First-principles data

crystal & system & theory & remark & reaction energy per additional molecule as coverage goes from 3.94 to 4.51 nm⁻² (negative if favourable) [eV] \\
\hline
adsorbate-free Cu(100) surface & ordered monolayer of the phosphonic acid C12H11O3P (R-PO(OH)2 → RPO3H* + ½ H2, R = biphenyl-4-yl) & r2SCAN+rVV10 on rev-vdW-DF2 geometries & not checked against measurements; a small difference, which magnifies errors & -2.1 \\